formula & space group & functional & remark & highest phonon wavenumber at q = 0 (without LO–TO splitting) [1/cm] \\
\hline
ClITl$_2$ & R$\bar{3}$m & DFT-LDA & without LO-TO splitting & 120 \\